Within r2SCAN, ZnInGaGeN4 [Pm, monoclinic] (in the ZnInGaSnN4 lattice) (remark: without LO-TO splitting) is found to have an ω_max(Γ) of 681 cm⁻¹.
Mg6S5Se [C2/m, monoclinic] was studied in PBEsol, where its mean atomic volume equals 17.9 Å³ per atom.
Ca3Al2As4 [C2/c, monoclinic] (under biaxial strain of -1.2% in the (010) plane) was studied in PBEsol, where its strain energy per atom equals 2.497 meV/atom and its average in-plane normal stress (+ tensile, − compressive) equals -1.451 GPa.
Within HSE06, VZn [P21/m, monoclinic] is found to have a lowest optical phonon frequency at Γ (imaginary shown as negative) of 56.05 cm⁻¹.
Within WC, Zr2Ti2SnSb [I4mm] is found to have a formation energy from the elements of -0.58 eV per atom.
Ca2Ti2SnSiO10 [C2, monoclinic] (under biaxial strain of +0.75% in the (010) plane) was studied in HSE06, where its calculated minimum direct energy gap equals 4.425 eV, its strain energy per atom equals 0.840 meV/atom and its average in-plane normal stress (+ tensile, − compressive) equals 1.429 GPa.
When TiN (Fm-3m) is measured, the resistivity is 21.7 μΩ cm (face-centred cubic). rock-salt TiN [Fm-3m] was studied in PBEsol (remark: doubtful: two programs disagree under PBEsol), where its electron-phonon resistivity at 300 K equals 14.2 micro-ohm cm.
Within HISS+SOC, SrRu2SiP [I4mm] is found to have a calculated bandgap of 0.00 eV.
ordered Sn0.5Ge2.5C [R3m, rhombohedral] (+1.5% equibiaxial strain in (0001), other strain components zero) was studied in HSE06, where its density of electronic states g(E) within roughly 0.2 eV on either side of the Fermi level equals 0.065 states/eV per atom, its strain energy per atom equals 5.291 meV/atom and its average in-plane normal stress (+ tensile, − compressive) equals 2.825 GPa.
TiSiC2 [P-4m2, tetragonal] (uniaxial [001] strain of +2%, laterally clamped) was studied in GW (G0W0 from PBEsol), where its calculated bandgap equals 0.76 eV.
Within PBEsol, β-HgS [F-43m] (+3% biaxial strain in the (001) plane) is found to have a strain energy per atom of 5.522 meV/atom and an average in-plane normal stress (+ tensile, − compressive) of 1.180 GPa.
Within TASK, Cs2SrPbBi2 [P-4m2, tetragonal] is found to have a calculated bandgap of 0.00 eV.
ST12 Ge (under +1.12% shear between [110] and [001]) was studied in Tersoff (force field), where its strain energy per atom equals 0.195 meV/atom and its shear stress component equals 0.256 GPa.
Within MS0, BaTaNO2 [P4mm, tetragonal] is found to have a formation energy from the elements of -2.47 eV per atom.
LiIn3Sb2Te2 [P-4m2, tetragonal] was studied in r2SCAN, where its calculated bandgap equals 0.58 eV.
Cu6SnWSe7S [R3m, rhombohedral] was studied in r2SCAN, where its formation energy from the elements equals -0.39 eV per atom.